Compound, Space group, System, Method, Result
Ge2SiC, "Pmm2, orthorhombic", uniaxial strain ε = +1% along [010], DFT-PBE, lattice constant a 3.208 Å; lattice constant b 3.848 Å; lattice constant c 5.323 Å; density 4.684 g/cm³; mean distance to the nearest neighbour 2.086 Å; shortest distance from Ge to its first shell of neighbours 2.139 Å
HfZr2N3, "Immm, orthorhombic", -, PET-OMat-S (machine-learned potential), lowest optical phonon at the zone centre (negative if imaginary) 122.9 cm⁻¹
InGaAlN3, "P3m1, trigonal", "biaxial ε_∥ = +1.5%, (0001) plane", PET-MAD-S 1.6+D3(BJ) (machine-learned potential), "energy relative to the unstrained cell 6.303 meV/atom; mean in-plane stress, positive in tension 5.311 GPa"
TaPtS4, "P2/m, monoclinic", at 1 GPa, DFT (LDA), volume 18 Å³/atom